{"compound": "isolated neutral Sc–Re diatomic system", "system": "classical trajectories on the repulsive branch of the lowest potential curve found, at the stated c.m. energy", "method": "scalar-relativistic ωB97M-V", "remark": "not checked against measurements", "momentum transfer cross-section σmt at a collision energy of 100 eV [Å²]": 3.99, "momentum transfer cross-section σmt at a collision energy of 300 eV [Å²]": 2.60, "momentum transfer cross-section σmt at a collision energy of 1000 eV [Å²]": 1.48, "momentum transfer cross-section σmt at a collision energy of 3000 eV [Å²]": 0.789}
{"compound": "isolated neutral Sc–Se diatomic system", "system": "classical trajectories on the repulsive branch of the lowest potential curve found, at the stated c.m. energy", "method": "scalar-relativistic ωB97M-V", "remark": "not checked against measurements", "momentum transfer cross-section σmt at a collision energy of 100 eV [Å²]": 3.99, "momentum transfer cross-section σmt at a collision energy of 300 eV [Å²]": 2.38, "momentum transfer cross-section σmt at a collision energy of 1000 eV [Å²]": 1.17, "momentum transfer cross-section σmt at a collision energy of 3000 eV [Å²]": 0.578}
{"compound": "isolated neutral In–Sb diatomic system", "system": "classical trajectories on the repulsive branch of the lowest potential curve found, at the stated c.m. energy", "method": "scalar-relativistic LDA", "remark": "not checked against measurements", "momentum transfer cross-section σmt at a collision energy of 100 eV [Å²]": 5.38, "momentum transfer cross-section σmt at a collision energy of 300 eV [Å²]": 3.56, "momentum transfer cross-section σmt at a collision energy of 1000 eV [Å²]": 2.04, "momentum transfer cross-section σmt at a collision energy of 3000 eV [Å²]": 1.10}
{"compound": "isolated neutral Sc–Xe diatomic system", "system": "classical trajectories on the repulsive branch of the lowest potential curve found, at the stated c.m. energy", "method": "scalar-relativistic LDA", "remark": "not checked against measurements", "momentum transfer cross-section σmt at a collision energy of 100 eV [Å²]": 5.04, "momentum transfer cross-section σmt at a collision energy of 300 eV [Å²]": 2.97, "momentum transfer cross-section σmt at a collision energy of 1000 eV [Å²]": 1.48, "momentum transfer cross-section σmt at a collision energy of 3000 eV [Å²]": 0.746}
{"compound": "isolated neutral Mo–Tl diatomic system", "system": "classical trajectories on the repulsive branch of the lowest potential curve found, at the stated c.m. energy", "method": "scalar-relativistic CCSD(T)", "remark": "not checked against measurements", "momentum transfer cross-section σmt at a collision energy of 100 eV [Å²]": 5.68}
{"compound": "isolated neutral Cl–Pd diatomic system", "system": "classical trajectories on the repulsive branch of the lowest potential curve found, at the stated c.m. energy", "method": "scalar-relativistic PBE0", "remark": "not checked against measurements", "momentum transfer cross-section σmt at a collision energy of 100 eV [Å²]": 3.74, "momentum transfer cross-section σmt at a collision energy of 300 eV [Å²]": 2.35, "momentum transfer cross-section σmt at a collision energy of 1000 eV [Å²]": 1.27, "momentum transfer cross-section σmt at a collision energy of 3000 eV [Å²]": 0.617}
{"compound": "isolated neutral C–Zn diatomic system", "system": "classical trajectories on the repulsive branch of the lowest potential curve found, at the stated c.m. energy", "method": "scalar-relativistic PBE0", "remark": "not checked against measurements", "momentum transfer cross-section σmt at a collision energy of 100 eV [Å²]": 2.03, "momentum transfer cross-section σmt at a collision energy of 300 eV [Å²]": 1.12, "momentum transfer cross-section σmt at a collision energy of 1000 eV [Å²]": 0.533, "momentum transfer cross-section σmt at a collision energy of 3000 eV [Å²]": 0.220}
{"compound": "isolated neutral V–Tl diatomic system", "system": "classical trajectories on the repulsive branch of the lowest potential curve found, at the stated c.m. energy", "method": "scalar-relativistic ωB97M-V", "remark": "not checked against measurements", "momentum transfer cross-section σmt at a collision energy of 100 eV [Å²]": 4.82, "momentum transfer cross-section σmt at a collision energy of 300 eV [Å²]": 2.95, "momentum transfer cross-section σmt at a collision energy of 1000 eV [Å²]": 1.62, "momentum transfer cross-section σmt at a collision energy of 3000 eV [Å²]": 0.874}
{"compound": "isolated neutral F–Ne diatomic system", "system": "classical trajectories on the repulsive branch of the lowest potential curve found, at the stated c.m. energy", "method": "scalar-relativistic CCSD(T)", "remark": "not checked against measurements", "momentum transfer cross-section σmt at a collision energy of 100 eV [Å²]": 1.62, "momentum transfer cross-section σmt at a collision energy of 300 eV [Å²]": 0.863, "momentum transfer cross-section σmt at a collision energy of 1000 eV [Å²]": 0.383, "momentum transfer cross-section σmt at a collision energy of 3000 eV [Å²]": 0.143}
{"compound": "isolated neutral Kr–Pd diatomic system", "system": "classical trajectories on the repulsive branch of the lowest potential curve found, at the stated c.m. energy", "method": "scalar-relativistic PBE0", "remark": "not checked against measurements", "momentum transfer cross-section σmt at a collision energy of 100 eV [Å²]": 4.62, "momentum transfer cross-section σmt at a collision energy of 300 eV [Å²]": 3.00, "momentum transfer cross-section σmt at a collision energy of 1000 eV [Å²]": 1.69, "momentum transfer cross-section σmt at a collision energy of 3000 eV [Å²]": 0.880}
{"compound": "isolated neutral H–Ni diatomic system", "system": "classical trajectories on the repulsive branch of the lowest potential curve found, at the stated c.m. energy", "method": "scalar-relativistic r²SCAN", "remark": "not checked against measurements", "momentum transfer cross-section σmt at a collision energy of 100 eV [Å²]": 0.716, "momentum transfer cross-section σmt at a collision energy of 300 eV [Å²]": 0.342, "momentum transfer cross-section σmt at a collision energy of 1000 eV [Å²]": 0.124, "momentum transfer cross-section σmt at a collision energy of 3000 eV [Å²]": 0.0368}
{"compound": "isolated neutral Mg–Hf diatomic system", "system": "classical trajectories on the repulsive branch of the lowest potential curve found, at the stated c.m. energy", "method": "scalar-relativistic CCSD(T)", "remark": "not checked against measurements; less sure, as one determinant describes the pair poorly", "momentum transfer cross-section σmt at a collision energy of 100 eV [Å²]": 3.84, "momentum transfer cross-section σmt at a collision energy of 300 eV [Å²]": 2.21, "momentum transfer cross-section σmt at a collision energy of 1000 eV [Å²]": 1.12, "momentum transfer cross-section σmt at a collision energy of 3000 eV [Å²]": 0.566}
{"compound": "an isolated pair of neutral Be and Rh atoms", "system": "lowest electronic state found, classical scattering by the repulsive part of the potential, by centre-of-mass energy", "method": "scalar-relativistic PBE0", "remark": "not checked against measurements", "momentum transfer cross-section σmt at a collision energy of 100 eV [Å²]": 2.13, "momentum transfer cross-section σmt at a collision energy of 300 eV [Å²]": 1.19, "momentum transfer cross-section σmt at a collision energy of 1000 eV [Å²]": 0.537, "momentum transfer cross-section σmt at a collision energy of 3000 eV [Å²]": 0.226}
{"compound": "an isolated pair of neutral Os atoms", "system": "lowest electronic state found, classical scattering by the repulsive part of the potential, by centre-of-mass energy", "method": "scalar-relativistic PBE0", "remark": "not checked against measurements", "momentum transfer cross-section σmt at a collision energy of 100 eV [Å²]": 5.12, "momentum transfer cross-section σmt at a collision energy of 300 eV [Å²]": 3.56, "momentum transfer cross-section σmt at a collision energy of 1000 eV [Å²]": 2.19, "momentum transfer cross-section σmt at a collision energy of 3000 eV [Å²]": 1.30}
{"compound": "isolated neutral H–Nb diatomic system", "system": "classical trajectories on the repulsive branch of the lowest potential curve found, at the stated c.m. energy", "method": "scalar-relativistic PBE0", "remark": "not checked against measurements", "momentum transfer cross-section σmt at a collision energy of 100 eV [Å²]": 1.10, "momentum transfer cross-section σmt at a collision energy of 300 eV [Å²]": 0.507, "momentum transfer cross-section σmt at a collision energy of 1000 eV [Å²]": 0.168, "momentum transfer cross-section σmt at a collision energy of 3000 eV [Å²]": 0.0531}
{"compound": "isolated neutral Ca–Y diatomic system", "system": "classical trajectories on the repulsive branch of the lowest potential curve found, at the stated c.m. energy", "method": "scalar-relativistic CCSD(T)", "remark": "not checked against measurements; less sure, as one determinant describes the pair poorly", "momentum transfer cross-section σmt at a collision energy of 100 eV [Å²]": 4.37, "momentum transfer cross-section σmt at a collision energy of 300 eV [Å²]": 2.56, "momentum transfer cross-section σmt at a collision energy of 1000 eV [Å²]": 1.28}
{"compound": "isolated neutral Na–Fe diatomic system", "system": "classical trajectories on the repulsive branch of the lowest potential curve found, at the stated c.m. energy", "method": "scalar-relativistic ωB97M-V", "remark": "not checked against measurements", "momentum transfer cross-section σmt at a collision energy of 100 eV [Å²]": 2.75, "momentum transfer cross-section σmt at a collision energy of 300 eV [Å²]": 1.52, "momentum transfer cross-section σmt at a collision energy of 1000 eV [Å²]": 0.705, "momentum transfer cross-section σmt at a collision energy of 3000 eV [Å²]": 0.325}
{"compound": "an isolated pair of neutral Na and Cs atoms", "system": "lowest electronic state found, classical scattering by the repulsive part of the potential, by centre-of-mass energy", "method": "scalar-relativistic ωB97M-V", "remark": "not checked against measurements; the basis may hold a barely bound electron too tightly", "momentum transfer cross-section σmt at a collision energy of 3000 eV [Å²]": 0.528}
{"compound": "isolated neutral Al–Ni diatomic system", "system": "classical trajectories on the repulsive branch of the lowest potential curve found, at the stated c.m. energy", "method": "scalar-relativistic MP2", "remark": "not checked against measurements; less sure, as one determinant describes the pair poorly; far from CCSD(T), as second order isn't enough", "momentum transfer cross-section σmt at a collision energy of 100 eV [Å²]": 2.79, "momentum transfer cross-section σmt at a collision energy of 300 eV [Å²]": 1.70, "momentum transfer cross-section σmt at a collision energy of 1000 eV [Å²]": 0.826, "momentum transfer cross-section σmt at a collision energy of 3000 eV [Å²]": 0.380}
{"compound": "isolated neutral Se–Y diatomic system", "system": "classical trajectories on the repulsive branch of the lowest potential curve found, at the stated c.m. energy", "method": "scalar-relativistic CCSD(T)", "remark": "not checked against measurements; less sure, as one determinant describes the pair poorly", "momentum transfer cross-section σmt at a collision energy of 100 eV [Å²]": 4.74, "momentum transfer cross-section σmt at a collision energy of 300 eV [Å²]": 2.87, "momentum transfer cross-section σmt at a collision energy of 1000 eV [Å²]": 1.50, "momentum transfer cross-section σmt at a collision energy of 3000 eV [Å²]": 0.795}
{"compound": "isolated neutral Cr–Ba diatomic system", "system": "classical trajectories on the repulsive branch of the lowest potential curve found, at the stated c.m. energy", "method": "scalar-relativistic CCSD(T)", "remark": "not checked against measurements; less sure, as one determinant describes the pair poorly", "momentum transfer cross-section σmt at a collision energy of 100 eV [Å²]": 4.49, "momentum transfer cross-section σmt at a collision energy of 300 eV [Å²]": 2.80, "momentum transfer cross-section σmt at a collision energy of 1000 eV [Å²]": 1.50, "momentum transfer cross-section σmt at a collision energy of 3000 eV [Å²]": 0.785}
{"compound": "isolated neutral Ga–Hg diatomic system", "system": "classical trajectories on the repulsive branch of the lowest potential curve found, at the stated c.m. energy", "method": "scalar-relativistic r²SCAN", "remark": "not checked against measurements", "momentum transfer cross-section σmt at a collision energy of 100 eV [Å²]": 4.81, "momentum transfer cross-section σmt at a collision energy of 300 eV [Å²]": 3.12, "momentum transfer cross-section σmt at a collision energy of 1000 eV [Å²]": 1.75, "momentum transfer cross-section σmt at a collision energy of 3000 eV [Å²]": 0.972}
{"compound": "isolated neutral Sn–Pt diatomic system", "system": "classical trajectories on the repulsive branch of the lowest potential curve found, at the stated c.m. energy", "method": "scalar-relativistic MP2", "remark": "not checked against measurements", "momentum transfer cross-section σmt at a collision energy of 100 eV [Å²]": 5.65, "momentum transfer cross-section σmt at a collision energy of 300 eV [Å²]": 3.77}
{"compound": "isolated neutral Ti–Re diatomic system", "system": "classical trajectories on the repulsive branch of the lowest potential curve found, at the stated c.m. energy", "method": "scalar-relativistic LDA", "remark": "not checked against measurements", "momentum transfer cross-section σmt at a collision energy of 100 eV [Å²]": 3.82, "momentum transfer cross-section σmt at a collision energy of 300 eV [Å²]": 2.56, "momentum transfer cross-section σmt at a collision energy of 1000 eV [Å²]": 1.49, "momentum transfer cross-section σmt at a collision energy of 3000 eV [Å²]": 0.803}
{"compound": "an isolated pair of neutral Li and Ir atoms", "system": "lowest electronic state found, classical scattering by the repulsive part of the potential, by centre-of-mass energy", "method": "scalar-relativistic ωB97M-V", "remark": "not checked against measurements", "momentum transfer cross-section σmt at a collision energy of 100 eV [Å²]": 2.05, "momentum transfer cross-section σmt at a collision energy of 300 eV [Å²]": 1.14, "momentum transfer cross-section σmt at a collision energy of 1000 eV [Å²]": 0.527, "momentum transfer cross-section σmt at a collision energy of 3000 eV [Å²]": 0.224}
{"compound": "isolated neutral V–Cr diatomic system", "system": "classical trajectories on the repulsive branch of the lowest potential curve found, at the stated c.m. energy", "method": "scalar-relativistic ωB97M-V", "remark": "not checked against measurements", "momentum transfer cross-section σmt at a collision energy of 100 eV [Å²]": 2.75, "momentum transfer cross-section σmt at a collision energy of 300 eV [Å²]": 1.76, "momentum transfer cross-section σmt at a collision energy of 1000 eV [Å²]": 0.984, "momentum transfer cross-section σmt at a collision energy of 3000 eV [Å²]": 0.488}
{"compound": "an isolated pair of neutral Ir and Tl atoms", "system": "lowest electronic state found, classical scattering by the repulsive part of the potential, by centre-of-mass energy", "method": "scalar-relativistic Hartree-Fock", "remark": "not checked against measurements", "momentum transfer cross-section σmt at a collision energy of 100 eV [Å²]": 6.10, "momentum transfer cross-section σmt at a collision energy of 300 eV [Å²]": 3.99, "momentum transfer cross-section σmt at a collision energy of 1000 eV [Å²]": 2.34, "momentum transfer cross-section σmt at a collision energy of 3000 eV [Å²]": 1.36}
{"compound": "isolated neutral In–W diatomic system", "system": "classical trajectories on the repulsive branch of the lowest potential curve found, at the stated c.m. energy", "method": "scalar-relativistic CCSD(T)", "remark": "not checked against measurements; less sure, as one determinant describes the pair poorly", "momentum transfer cross-section σmt at a collision energy of 100 eV [Å²]": 5.51, "momentum transfer cross-section σmt at a collision energy of 300 eV [Å²]": 3.54}
{"compound": "isolated neutral O–Mn diatomic system", "system": "classical trajectories on the repulsive branch of the lowest potential curve found, at the stated c.m. energy", "method": "scalar-relativistic LDA", "remark": "not checked against measurements", "momentum transfer cross-section σmt at a collision energy of 100 eV [Å²]": 1.90, "momentum transfer cross-section σmt at a collision energy of 300 eV [Å²]": 1.15, "momentum transfer cross-section σmt at a collision energy of 1000 eV [Å²]": 0.579, "momentum transfer cross-section σmt at a collision energy of 3000 eV [Å²]": 0.246}
{"compound": "isolated neutral Rh–Ir diatomic system", "system": "classical trajectories on the repulsive branch of the lowest potential curve found, at the stated c.m. energy", "method": "scalar-relativistic ωB97M-V", "remark": "not checked against measurements", "momentum transfer cross-section σmt at a collision energy of 100 eV [Å²]": 4.90, "momentum transfer cross-section σmt at a collision energy of 300 eV [Å²]": 3.34, "momentum transfer cross-section σmt at a collision energy of 1000 eV [Å²]": 2.01, "momentum transfer cross-section σmt at a collision energy of 3000 eV [Å²]": 1.14}
{"compound": "an isolated pair of neutral Na and Zr atoms", "system": "lowest electronic state found, classical scattering by the repulsive part of the potential, by centre-of-mass energy", "method": "scalar-relativistic PBE0", "remark": "not checked against measurements", "momentum transfer cross-section σmt at a collision energy of 100 eV [Å²]": 3.45, "momentum transfer cross-section σmt at a collision energy of 300 eV [Å²]": 1.90, "momentum transfer cross-section σmt at a collision energy of 1000 eV [Å²]": 0.945, "momentum transfer cross-section σmt at a collision energy of 3000 eV [Å²]": 0.435}
{"compound": "isolated neutral Te–Au diatomic system", "system": "classical trajectories on the repulsive branch of the lowest potential curve found, at the stated c.m. energy", "method": "scalar-relativistic r²SCAN", "remark": "not checked against measurements", "momentum transfer cross-section σmt at a collision energy of 100 eV [Å²]": 5.76, "momentum transfer cross-section σmt at a collision energy of 300 eV [Å²]": 3.86, "momentum transfer cross-section σmt at a collision energy of 1000 eV [Å²]": 2.25, "momentum transfer cross-section σmt at a collision energy of 3000 eV [Å²]": 1.26}